First-principles data

C2H8N6NiS2 (P21/c), at a pressure of 1 GPa by optB88-vdW -> average electron effective mass 2.58 mₑ
KLaSn2O6 (I-42m) by optB88-vdW -> average electron effective mass 0.31 mₑ
AsN9 (R-3), constrained to the SbN9 lattice by rev-vdW-DF2 -> average electron effective mass 1.87 mₑ
C10H5ClF2N2OS (P-1) by r²SCAN+D3(BJ) (remark: doubtful) -> average electron effective mass 3.46 mₑ
HgB2GeO6 (R-3), ε_biax = -1.5% in the (11-20) plane by DFT (PBEsol) -> average electron effective mass 0.47 mₑ
Li2MoTe4 (I-42m) by r²SCAN+rVV10 (remark: doubtful: the gap is so narrow that the bands may be inverted) -> average electron effective mass 0.42 mₑ
SrS (Pm-3m), at 3 GPa by DFT-LDA -> average electron effective mass 0.32 mₑ
C2N2O6S2 (C2/c) by r²SCAN+D3(BJ)-ATM (remark: doubtful) -> average electron effective mass 4.55 mₑ
In6WO12 (R-3), ε = +3.6% along [0001], all other strain components zero by DFT (PBEsol) -> average electron effective mass 0.22 mₑ
PbH3Br (Cmc21), at a pressure of 7.5 GPa by DFT (r2SCAN) -> average electron effective mass 0.27 mₑ
LiGaGeO4 (I-4) by hybrid DFT (HSE06) -> average electron effective mass 0.42 mₑ
C2N4O4S3 (C2/c), at a pressure of 3 GPa by rVV10 (remark: doubtful) -> average electron effective mass 2.40 mₑ
Mg3Ga3Si2SbO14 (P321) by revTPSS -> average electron effective mass 0.35 mₑ
MgBi4O8 (P-1) by DFT (r2SCAN) -> average electron effective mass 0.64 mₑ
MgZrIrAl (F-43m) by hybrid DFT (HSE06) -> average electron effective mass 1.14 mₑ
PbB2O3F2 (P31m) by rev-vdW-DF2 -> average electron effective mass 0.98 mₑ